{"formula": "a-InGaZnO₄ model prepared by cooling at 270 K/ps", "case": "O atom (bonded to 2 In and 2 Ga; 3.42 Å from the defect) at interstitial H (charge -1; as H on metal; nearest metals Zn at 1.6 Å, In at 1.8 Å, Zn at 3.0 Å, Ga at 3.2 Å and In at 3.3 Å)", "xc": "r2SCAN meta-GGA", "remark": "such values missed their lab check; a learned potential made the glass; usually not the lowest form at this charge; includes a lasting rearrangement of the glass", "¹⁷O C_Q [MHz]": -3.03, "quadrupole asymmetry parameter η": 0.48}